InAlAsSb [R3m], (11-20) surface, 6.5 Å film / PBE / mean distance to the nearest neighbour: 2.601 Å / distance between the film's outermost nuclei: 5.260 Å / shortest distance between two atoms: 2.486 Å
FeB-type titanium monosilicide, (100) slab, 6.5 Å film / PBE / mean distance to the nearest neighbour: 2.451 Å / distance between the film's outermost nuclei: 4.855 Å / shortest distance between two atoms: 2.385 Å